First-principles data

InNb5 (P-62m) / HSE06 / calculated band gap: 0.00 eV
PtSeS (P2/m) / BEEF-vdW (remark: doubtful: it relaxed to a cell whose proportions differ from the given one's by over 8%) / energy of formation: -0.35 eV per atom
Sn7Ge9 (P3m1) / HSE06 / lowest optical phonon at the zone centre (negative if imaginary): 24.60 cm⁻¹
ordered Ga0.8Al0.2As0.6Sb0.4 (R3m), +2.4% biaxial strain parallel to (10-10), zero out-of-plane strain / PBEsol / lowest optical phonon at the zone centre (negative if imaginary): 37.01 cm⁻¹
AlCr5 (P4/mmm) / PET-OMat-S (machine-learned potential) (remark: without LO-TO splitting) / top optical phonon: 348 cm⁻¹
ordered Mg0.75Zn0.25O (P3m1), biaxial ε_∥ = +1.5%, (0001) plane / mBEEF / volume: 12.1 Å³ per atom
ordered Sc0.5Ga0.25Al0.25N (I-4) / PBEsol / energy of formation: -1.32 eV per atom
ZnCuSrBa (R3m) / r2SCAN+D3(BJ)-ATM / density of states within about 0.2 eV of the Fermi level: 0.837 states/eV per atom
SrAg2GeS2Se2 (C2) / HSE06 / mean electron mass: 0.22 electron masses
InNaCs2Br4 (P2/m) / r2SCAN / energy of formation: -1.69 eV per atom
MgCs2SiS4 (I-42m) / PBEsol / volume: 27.4 Å³ per atom
CdKRbO2 (I4mm) / AK13 (remark: doubtful) / hole mass (harmonic mean over directions): 2.941 m_e
CsRb2KF4 (Imm2) / SG4 (remark: doubtful) / hole mass (harmonic mean over directions): 3.178 m_e
ZnPb3Se4 (Amm2) / HSE06 / volume: 28.4 Å³ per atom
PdTa3 (Cmmm) / HSEsol (remark: without LO-TO splitting) / top optical phonon: 185 cm⁻¹
Al2GaZn2 (I4/mmm) / LDA / volume: 16.9 Å³ per atom
PdCaN (P42/mmc), constrained to the CaNiN lattice / PBEsol / density of states within about 0.2 eV of the Fermi level: 0.286 states/eV per atom / Drude plasma energy (mean over directions): 4.952 eV / Drude plasma energy (in the basal plane): 6.025 eV / resistivity times mean free path, ρλ (mean over directions): 14.27 10⁻¹⁶ Ω m² / resistivity times mean free path, ρλ (in the basal plane): 9.662 10⁻¹⁶ Ω m²
HfSSe (Pmn21) / rVV10 / energy of formation: -1.48 eV per atom
ordered Cd0.75Hg0.25S0.75Te0.25 (Cm) / PET-MAD-S 1.6 (machine-learned potential) / energy of formation: -0.61 eV per atom
SnIn4 (C2/m), biaxial ε_∥ = -0.75%, (001) plane / r2SCAN / longest distance from In to its first shell of neighbours: 3.747 Å / strain normal to the (001) plane: 0.424 %
ordered W0.75Mo0.25S0.75Se1.25 (P3m1), biaxial ε_∥ = -1%, (0001) plane / r2SCAN+D3(BJ) / lowest optical phonon at the zone centre (negative if imaginary): 16.92 cm⁻¹
SnInSb (F-43m) / PBEsol / energy of formation: 0.17 eV per atom
Al4Ru3Fe (P4/mmm) / PBEsol / calculated band gap: 0.00 eV
VInSe2 (P-6m2), shear strain of +1.5% between the [0001] and [1-100] directions / PBEsol / density of states within about 0.2 eV of the Fermi level: 0.510 states/eV per atom / mean Fermi velocity: 3.575 10⁵ m/s / energy relative to the unstrained cell: 0.178 meV/atom / shear stress: 0.177 GPa